r²SCAN on HSE06 geometries gives Sc substituting for Hf paired with a H interstitial in monoclinic HfO$_2$ (#14) (charge +1, spin 1/2, about C1 symmetry, nucleus: Hf with 7 O at 2.05 to 2.21 Å, 2.19 Å from the atom with the most spin) a spin density integrated over the atom's Voronoi cell of -0.013 electrons.

harmonic transition-state theory on rev-vdW-DF2 gives the elementary step H$_2$O(ads) → OH(ads) + H(ads) on Mo(110) at a toluene precoverage of 1.1 nm⁻² (periodic surface cell of 1.75 square nanometres) (remark: this method missed its lab check on clean surfaces' barriers) a 200 °C forward rate constant, log10(k/s⁻¹) of 9.8, a 300 °C forward rate constant, log10(k/s⁻¹) of 10.2, a 400 °C forward rate constant, log10(k/s⁻¹) of 10.5 and a log10 k$_b$ (s⁻¹ per site, unit coverages) at 300 °C of -2.1.

HSE06-D3(BJ)//r²SCAN+rVV10 predicts that the reaction SiH3Cl(g) → SiH3* + Cl* (dissociative adsorption; the two halves go to facing atoms of two dimer rows) at whichever two nearby dimer atoms give the lowest path (bare Si and bare Si) on clean silicon (001) surface with a 2×1 reconstruction (2.36 nm² simulation cell) (remark: not checked against measurements) has an E$_{ads}$ before reaction (negative = bound) of -0.69 eV.

HSE06 gives Pt substituting for Ta in ferroelectric LiTaO$_3$ (#161) (remark: a charge may not be stable) a ZPL position for electron capture by a center of charge 0 of 3.91 eV, a reorganization energy for electron capture by the q = 0 defect of 0.88 eV, an average phonon energy ⟨ħω⟩ for electron trapping at a defect of charge 0 of 88 meV, a Huang–Rhys factor (lower bound) for electron capture in the 0 charge state of 10.1, a classical barrier height E$_b$ for radiationless electron capture at defect charge 0 of 2.59 eV and a peak emission energy E$_{em}$ for electron capture at charge 0 (if radiative) of 3.03 eV.

r2SCAN predicts that a Ga atom (bonded to 4 O; to 5 O without the defect; 2.38 Å from the defect) at an O vacancy (charge +2; the missing O was bonded to 3 Ga; nearest metals Ga at 1.9 Å, Ga at 2.1 Å, Ga at 2.4 Å, Ga at 3.5 Å and Ga at 3.5 Å) in amorphous Ga$_2$O$_3$ (remark: not checked against measurements; a learned potential made the glass; without the cell's charged background, about 0.2 eV higher per unit of positive charge; with the core hole its sign may differ) has an initial-state Ga 1s core-level shift (CLS) from the mean Ga binding energy in the defect-free film of 0.23 eV and an initial-state chemical shift of the Ga 1s XPS binding energy from the same atom's defect-free value of 0.65 eV.

HSE06-D3(BJ)//r²SCAN+rVV10 predicts that the etch step *InF2 + HF(g) → *InF2-F + H (on 1 O), where F is shared with In and In (HF splitting its H-F bond; once the site has reacted with 2 HF) on bare bixbyite In$_2$O$_3$(111) slab (lateral cell size: 1.78 nm²) (remark: not checked against measurements) has an adsorption energy E$_{ads}$ before reaction (negative = exothermic) of -1.21 eV and a ΔE$_{rxn}$ from isolated reactants to product of 0.01 eV.

r²SCAN-D4//ωB97X-D3(BJ) gives the gas-phase addition MoOCl3 + Si2H6 → Mo(SiH3O)(SiH3)Cl3 (remark: not checked against measurements) a Δ$_r$H(298 K) of -43.9 kJ mol⁻¹.

r2SCAN gives O substituting for As paired with Zn substituting for Ga in zinc-blende GaAs (#216) (q = 0) (remark: such values missed their lab check; one k-point can split like atoms by about 0.3 eV) an initial-state As 3d BE shift vs. the perfect crystal (avg. of 3 atoms, 3.2 Å from defect center) of -0.25 eV, an initial-state As 3d BE shift vs. the perfect crystal (avg. of 2 atoms, 4.0 Å from defect center) of 0.06 eV and an initial-state As 3d BE shift vs. the perfect crystal (avg. of 3 atoms, 5.0 Å from defect center) of 0.02 eV.